First-principles data

Q: What does r2SCAN give for a neutral K vacancy in rock-salt KCl (space group Fm-3m) (32-atom cell)?
A: The total magnetization of the cell is 0.999 Bohr magnetons and the largest local magnetic moment (spin contribution) is 0.094 Bohr magnetons.

Task: estimate the r2SCAN result for Rh substituting for Ta in M'-YTaO4 (space group P2/c) (1 in 4).
Answer: total magnetization of the cell 2 Bohr magnetons and largest local magnetic moment (spin contribution) 1.008 Bohr magnetons

Task: estimate the HSE06 result for the neutral He$_{\mathrm{i}}$ defect in tetragonal Ba$_2$Cu$_2$CoO$_2$S$_2$ (space group I4/mmm) (36-site supercell) (remark: doubtful: the run may have ended in a false, metastable or unconverged electronic or spin state).
Answer: total magnetization of the cell 8 Bohr magnetons

Q: What does r2SCAN give for the N$_{\mathrm{O}}$ defect (next to 1 Ga and 1 Si) in CTGS (Ca$_3$Ga$_3$Si$_2$TaO$_{14}$) (1 in every 28 substituted)?
A: The total magnetization of the cell is 1 Bohr magnetons and the largest local magnetic moment (spin contribution) is 0.608 Bohr magnetons.

Q: What does HSEsol give for the neutral V$_{\mathrm{Cd}}$ defect in tetragonal cadmium tin diarsenide (space group P$\bar{4}$m2) (32-site supercell)?
A: The total magnetization of the cell is 0.000 Bohr magnetons and the largest local magnetic moment (spin contribution) is 0.000 Bohr magnetons.

Task: estimate the r2SCAN result for a neutral Li vacancy (site 2 of 2) in Li2AgMnCl6 (space group P1) (30-atom cell).
Answer: total magnetization of the cell 11 Bohr magnetons and largest local magnetic moment (spin contribution) 3.803 Bohr magnetons

Task: estimate the PBEsol result for a neutral Cl vacancy in KNiRhCl6 (space group P312) (27-atom cell).
Answer: total magnetization of the cell 5 Bohr magnetons and largest local magnetic moment (spin contribution) 1.411 Bohr magnetons

Q: What does LDA give for the Au$_{\mathrm{Rh}}$ defect in cubic RhCo$_3$ (space group Pm$\bar{3}$m) (1 in every 8 substituted) (remark: doubtful)?
A: The total magnetization of the cell is 41.61 Bohr magnetons.

Q: What does SCAN+rVV10 give for the neutral V$_{\mathrm{Hf}}$ defect in cubic NaAg$_3$HfS$_4$ (space group P$\bar{4}$3m) (36-site supercell) (remark: doubtful: the moment doesn't fit the electron count, so bands are partly filled on this k-mesh)?
A: The total magnetization of the cell is 2.446 Bohr magnetons and the largest local magnetic moment (spin contribution) is 0.249 Bohr magnetons.

Task: estimate the DD-RSH-CAM result for the neutral Hf$_{\mathrm{i}}$ defect in trigonal Hf$_4$ZrS$_9$Se (space group P3m1) (60-site supercell) (remark: doubtful).
Answer: total magnetization of the cell 0.500 Bohr magnetons and largest local magnetic moment (spin contribution) 0.051 Bohr magnetons

Q: What does DD-r2SCANH give for the neutral V$_{\mathrm{K}}$ defect in orthorhombic RbKPdBr$_4$ (space group Pmmm) (28-site supercell)?
A: The total magnetization of the cell is 1 Bohr magnetons and the largest local magnetic moment (spin contribution) is 0.123 Bohr magnetons.

Q: What does LDA give for the N$_{\mathrm{S}}$ defect (site 4 of 6) in trigonal ZrSn$_4$S$_6$Se$_4$ (space group P3m1) (1 in every 18 substituted)?
A: The total magnetization of the cell is 0.995 Bohr magnetons and the largest local magnetic moment (spin contribution) is 0.829 Bohr magnetons.

Task: estimate the PBEsol result for the Ti$_{\mathrm{Ge}}$ defect in Heusler FeCo$_2$Ge (1 in every 8 substituted).
Answer: total magnetization of the cell 41.88 Bohr magnetons and largest local magnetic moment (spin contribution) 2.811 Bohr magnetons

Task: estimate the r2SCAN result for the neutral V$_{\mathrm{P}}$ defect (site 1 of 2) in hexagonal In$_3$P$_2$As (space group P6$_3$mc) (36-site supercell) (remark: doubtful: the moment doesn't fit the electron count, so bands are partly filled on this k-mesh).
Answer: total magnetization of the cell 0.875 Bohr magnetons and largest local magnetic moment (spin contribution) 0.097 Bohr magnetons

Task: estimate the r2SCAN+rVV10 result for the neutral V$_{\mathrm{N}}$ defect (site 2 of 8) in monoclinic Sc$_3$InAl$_4$N$_8$ (space group Pm) (48-site supercell).
Answer: total magnetization of the cell 1 Bohr magnetons and largest local magnetic moment (spin contribution) 0.104 Bohr magnetons

Task: estimate the LDA result for the Ir$_{\mathrm{Ru}}$ defect (site 2 of 3) in triclinic Ca$_2$Ru$_3$O$_8$ (space group P1) (1 in every 6 substituted) (remark: doubtful: the moment doesn't fit the electron count, so bands are partly filled on this k-mesh).
Answer: total magnetization of the cell 0.768 Bohr magnetons and largest local magnetic moment (spin contribution) 0.858 Bohr magnetons